DFT results

Cd6TiO8 in Fm-3m was studied in HSE06, where its calculated minimum vertical band gap equals 1.631 eV and its harmonic mean of the directional hole effective masses equals 0.852 m₀.

Within HSE06, lead zirconium oxide (PbZrO$_3$) in R-3, rhombohedral (remark: doubtful: it relaxed to a cell whose proportions differ from the given one's by over 8%) is found to have a calculated bandgap of 4.04 eV.

C$_{10}$H$_{24}$Cu$_2$N$_4$O$_8$ in P-1, triclinic (pressurized to 4 GPa) was studied in r2SCAN+D3(BJ) (remark: not the ground state), where its lowest zone-centre optic mode frequency (negative when imaginary) equals 82.71 1/cm.

Within LDA, Ti4CuAl in P4/mmm (+1.5% biaxial strain in the (110) plane) is found to have a density of states N(E) averaged over approximately E$_F$ ± 0.2 eV of 0.959 states/eV per atom.